DFT results

formula; case; functional; remark; lowest principal value of the elastic dipole difference, saddle point minus orientation-averaged ground state (positive = expansive) [eV]; ΔP2 (ΔP1 ≤ ΔP2 ≤ ΔP3), principal values of the saddle-point elastic dipole minus the orientation-averaged ground-state dipole, positive = expansive [eV]; max. principal value of the migration dipole tensor, transition state minus orientational average of the ground state (> 0 for expansion) [eV]
theta-alumina; iron–vacancy pair moving on the aluminum sublattice, path: the lowest for long-range travel along one line, charge -3; GGA-PBEsol; "a rival form or path lies close; the supercell may bias an open shell's anisotropy; not checked against measurements"; -13.0; -1.2; 1.8